| Crystal | Space group | Theory | Result |
|---|---|---|---|
| K2O2Pt | Immm | DFT-r2SCAN | n(K 3p) per atom summed over filled states 5.9; VBM-referenced center of mass of the occupied K 3p partial DOS -14.38 eV; n(Pt 5d) per atom summed over filled states 8.4; VBM-referenced center of mass of the occupied Pt 5d partial DOS -2.71 eV; n(O 2p) per atom summed over filled states 5.1; VBM-referenced center of mass of the occupied O 2p partial DOS -3.71 eV |
| Al4Ge6La3 | P-3m1 | DFT-r2SCAN | n(Ge 4s) per atom summed over filled states 1.3; Ge 4s-band center vs. EF (occupied states) -9.14 eV; n(Ge 4p) per atom summed over filled states 3.0; Ge 4p-band center vs. EF (occupied states) -3.37 eV |